DFT results

Calculations on Ag2NiCr3Se8 [R-3m] with r²SCAN yield a pressure coefficient dω/dp of the highest optical phonon of 5.6 cm-1/GPa, a −∂ln ν/∂ln V for the topmost phonon mode of 1.45, a minimum of −∂ln ωi/∂ln V over modes with ωi ≥ 50 cm-1 of -0.2 and a bulk modulus (K) of 74 GPa. With r²SCAN, we obtain for InGa3N4 [Cm] a pressure coefficient dω/dp of the highest optical phonon of 4.6 cm-1/GPa, a −∂ln ν/∂ln V for the topmost phonon mode of 1.19, a minimum of −∂ln ωi/∂ln V over modes with ωi ≥ 50 cm-1 of -0.9 and a bulk modulus (K) of 178 GPa. With r2SCAN+U, we obtain for Fe2BP3O12 [P63/m] a pressure coefficient dω/dp of the highest optical phonon of 8.0 cm-1/GPa, a −∂ln ν/∂ln V for the topmost phonon mode of 0.42, a minimum of −∂ln ωi/∂ln V over modes with ωi ≥ 50 cm-1 of -0.7 and a bulk modulus (K) of 73 GPa. Calculations on GeSiTe3 [P-31m] with r2SCAN+rVV10 yield a pressure coefficient dω/dp of the highest optical phonon of 7.1 cm-1/GPa, a −∂ln ν/∂ln V for the topmost phonon mode of 0.39, a minimum of −∂ln ωi/∂ln V over modes with ωi ≥ 50 cm-1 of -0.1 and a bulk modulus (K) of 26 GPa. Calculations on Sn5(PO4)6 [R-3] with r²SCAN yield a pressure coefficient dω/dp of the highest optical phonon of 4.9 cm-1/GPa, a −∂ln ν/∂ln V for the topmost phonon mode of 0.27, a minimum of −∂ln ωi/∂ln V over modes with ωi ≥ 50 cm-1 of -1.6 and a bulk modulus (K) of 66 GPa. Calculations on MoNiP8 (molybdenum nickel phosphide) [P-31c] with r²SCAN yield a pressure coefficient dω/dp of the highest optical phonon of 3.3 cm-1/GPa, a −∂ln ν/∂ln V for the topmost phonon mode of 1.06, a minimum of −∂ln ωi/∂ln V over modes with ωi ≥ 50 cm-1 of 0.4 and a bulk modulus (K) of 146 GPa. With r2SCAN+U, we obtain for CoAsO4 [I41md] a pressure coefficient dω/dp of the highest optical phonon of 5.2 cm-1/GPa, a −∂ln ν/∂ln V for the topmost phonon mode of 1.46, a minimum of −∂ln ωi/∂ln V over modes with ωi ≥ 50 cm-1 of -4.9 and a bulk modulus (K) of 242 GPa. Calculations on L21 Co2MnSn with r²SCAN yield a pressure coefficient dω/dp of the highest optical phonon of 2.8 cm-1/GPa, a −∂ln ν/∂ln V for the topmost phonon mode of 1.92, a minimum of −∂ln ωi/∂ln V over modes with ωi ≥ 50 cm-1 of 1.85 and a bulk modulus (K) of 172 GPa. Calculations on chalcopyrite silver aluminum diselenide [I-42d] with r²SCAN yield a pressure coefficient dω/dp of the highest optical phonon of 6.7 cm-1/GPa, a −∂ln ν/∂ln V for the topmost phonon mode of 1.10, a minimum of −∂ln ωi/∂ln V over modes with ωi ≥ 50 cm-1 of 0.4 and a bulk modulus (K) of 59 GPa. With r²SCAN, we obtain for Pd2Al intermetallic [Pnma] a pressure coefficient dω/dp of the highest optical phonon of 3.4 cm-1/GPa, a −∂ln ν/∂ln V for the topmost phonon mode of 1.88, a minimum of −∂ln ωi/∂ln V over modes with ωi ≥ 50 cm-1 of 1.5 and a bulk modulus (K) of 173 GPa. With r²SCAN, we obtain for black dioptase (copper(II) metasilicate) a pressure coefficient dω/dp of the highest optical phonon of 4.5 cm-1/GPa, a −∂ln ν/∂ln V for the topmost phonon mode of 0.38, a minimum of −∂ln ωi/∂ln V over modes with ωi ≥ 50 cm-1 of -2.9 and a bulk modulus (K) of 88 GPa. Calculations on Ta2V3Si [P63/mmc] with r²SCAN yield a pressure coefficient dω/dp of the highest optical phonon of 3.4 cm-1/GPa, a −∂ln ν/∂ln V for the topmost phonon mode of 1.59, a minimum of −∂ln ωi/∂ln V over modes with ωi ≥ 50 cm-1 of 0.94 and a bulk modulus (K) of 203 GPa. With r²SCAN, we obtain for TmZn2 intermetallic [Imma] a pressure coefficient dω/dp of the highest optical phonon of 4.2 cm-1/GPa, a −∂ln ν/∂ln V for the topmost phonon mode of 1.59, a minimum of −∂ln ωi/∂ln V over modes with ωi ≥ 50 cm-1 of 0.7 and a bulk modulus (K) of 79 GPa. Calculations on MnCo6Al5 intermetallic [Cmmm] with r²SCAN yield a pressure coefficient dω/dp of the highest optical phonon of 3.5 cm-1/GPa, a −∂ln ν/∂ln V for the topmost phonon mode of 1.52, a minimum of −∂ln ωi/∂ln V over modes with ωi ≥ 50 cm-1 of 1.46 and a bulk modulus (K) of 178 GPa. With r²SCAN, we obtain for Sr4In2N (strontium indium nitride) [I41/amd] a pressure coefficient dω/dp of the highest optical phonon of 8.4 cm-1/GPa, a −∂ln ν/∂ln V for the topmost phonon mode of 0.88, a minimum of −∂ln ωi/∂ln V over modes with ωi ≥ 50 cm-1 of 0.3 and a bulk modulus (K) of 37 GPa. With r²SCAN, we obtain for Ta5Ga3 intermetallic [I4/mcm] a pressure coefficient dω/dp of the highest optical phonon of 2.6 cm-1/GPa, a −∂ln ν/∂ln V for the topmost phonon mode of 1.70, a minimum of −∂ln ωi/∂ln V over modes with ωi ≥ 50 cm-1 of 1.2 and a bulk modulus (K) of 195 GPa. With r²SCAN, we obtain for Ba2Bi2O5 (barium bismuth oxide) [P21/c] a pressure coefficient dω/dp of the highest optical phonon of 5.7 cm-1/GPa, a −∂ln ν/∂ln V for the topmost phonon mode of 0.42, a minimum of −∂ln ωi/∂ln V over modes with ωi ≥ 50 cm-1 of -5.3 and a bulk modulus (K) of 44 GPa. With r²SCAN, we obtain for Pd7Se2 (palladium selenide) [P21/c] a pressure coefficient dω/dp of the highest optical phonon of 2.7 cm-1/GPa, a −∂ln ν/∂ln V for the topmost phonon mode of 1.76, a minimum of −∂ln ωi/∂ln V over modes with ωi ≥ 50 cm-1 of 1.76 and a bulk modulus (K) of 144 GPa. Calculations on Ti3InO (titanium indium oxide) [Cmcm] with r²SCAN yield a pressure coefficient dω/dp of the highest optical phonon of 4.9 cm-1/GPa, a −∂ln ν/∂ln V for the topmost phonon mode of 1.24, a minimum of −∂ln ωi/∂ln V over modes with ωi ≥ 50 cm-1 of 0.9 and a bulk modulus (K) of 140 GPa. Calculations on AuSbO3 [C2/m] with r²SCAN yield a pressure coefficient dω/dp of the highest optical phonon of 8.1 cm-1/GPa, a −∂ln ν/∂ln V for the topmost phonon mode of 0.84, a minimum of −∂ln ωi/∂ln V over modes with ωi ≥ 50 cm-1 of -1.4 and a bulk modulus (K) of 73 GPa. Calculations on B8 magnesium telluride with r2SCAN+rVV10 yield a pressure coefficient dω/dp of the highest optical phonon of 6.1 cm-1/GPa, a −∂ln ν/∂ln V for the topmost phonon mode of 1.02, a minimum of −∂ln ωi/∂ln V over modes with ωi ≥ 50 cm-1 of 1.02 and a bulk modulus (K) of 52 GPa. With r²SCAN, we obtain for G-phase Sc6Ni7Al16 a pressure coefficient dω/dp of the highest optical phonon of 5.3 cm-1/GPa, a −∂ln ν/∂ln V for the topmost phonon mode of 1.66, a minimum of −∂ln ωi/∂ln V over modes with ωi ≥ 50 cm-1 of 1.26 and a bulk modulus (K) of 123 GPa. Calculations on ZrAl4C4 (zirconium aluminum carbide) [P-3m1] with r²SCAN yield a pressure coefficient dω/dp of the highest optical phonon of 5.8 cm-1/GPa, a −∂ln ν/∂ln V for the topmost phonon mode of 1.23, a minimum of −∂ln ωi/∂ln V over modes with ωi ≥ 50 cm-1 of 0.3 and a bulk modulus (K) of 185 GPa. Calculations on KGd(CO3)2 [C2/c] with r²SCAN yield a pressure coefficient dω/dp of the highest optical phonon of 4.7 cm-1/GPa, a −∂ln ν/∂ln V for the topmost phonon mode of 0.16 and a bulk modulus (K) of 52 GPa. Calculations on ZrTiN2 (zirconium titanium nitride) [R-3m] with r²SCAN yield a pressure coefficient dω/dp of the highest optical phonon of 3.2 cm-1/GPa, a −∂ln ν/∂ln V for the topmost phonon mode of 1.61, a minimum of −∂ln ωi/∂ln V over modes with ωi ≥ 50 cm-1 of 1.61 and a bulk modulus (K) of 269 GPa. With r²SCAN, we obtain for LaIr2B2C [I4/mmm] a pressure coefficient dω/dp of the highest optical phonon of 7.2 cm-1/GPa, a −∂ln ν/∂ln V for the topmost phonon mode of 1.40, a minimum of −∂ln ωi/∂ln V over modes with ωi ≥ 50 cm-1 of 1.1 and a bulk modulus (K) of 227 GPa. Calculations on BaAgBi intermetallic [P63/mmc] with r2SCAN+rVV10 yield a pressure coefficient dω/dp of the highest optical phonon of 5.5 cm-1/GPa, a −∂ln ν/∂ln V for the topmost phonon mode of 1.60, a minimum of −∂ln ωi/∂ln V over modes with ωi ≥ 50 cm-1 of 0.3 and a bulk modulus (K) of 38 GPa. Calculations on AgCuInGaTe4 [I-4] with r2SCAN+rVV10 yield a pressure coefficient dω/dp of the highest optical phonon of 6.2 cm-1/GPa, a −∂ln ν/∂ln V for the topmost phonon mode of 1.56, a minimum of −∂ln ωi/∂ln V over modes with ωi ≥ 50 cm-1 of -0.7 and a bulk modulus (K) of 51 GPa. Calculations on WMoO4 (tungsten molybdenum oxide) [Cmmm] with r2SCAN+U yield a pressure coefficient dω/dp of the highest optical phonon of 3.8 cm-1/GPa, a −∂ln ν/∂ln V for the topmost phonon mode of 1.13, a minimum of −∂ln ωi/∂ln V over modes with ωi ≥ 50 cm-1 of -4.2 and a bulk modulus (K) of 229 GPa. Calculations on Hf3TiO8 (hafnium titanium oxide) [P-1] with r²SCAN yield a pressure coefficient dω/dp of the highest optical phonon of 2.7 cm-1/GPa, a −∂ln ν/∂ln V for the topmost phonon mode of 0.60 and a bulk modulus (K) of 176 GPa. With r²SCAN, we obtain for PrRu2P2 (praseodymium ruthenium phosphide) [I4/mmm] a pressure coefficient dω/dp of the highest optical phonon of 1.1 cm-1/GPa, a −∂ln ν/∂ln V for the topmost phonon mode of 0.30, a minimum of −∂ln ωi/∂ln V over modes with ωi ≥ 50 cm-1 of 0.1 and a bulk modulus (K) of 105 GPa. With r²SCAN, we obtain for NdPt5 intermetallic [P6/mmm] a pressure coefficient dω/dp of the highest optical phonon of 2.8 cm-1/GPa, a −∂ln ν/∂ln V for the topmost phonon mode of 2.50, a minimum of −∂ln ωi/∂ln V over modes with ωi ≥ 50 cm-1 of 2.2 and a bulk modulus (K) of 199 GPa.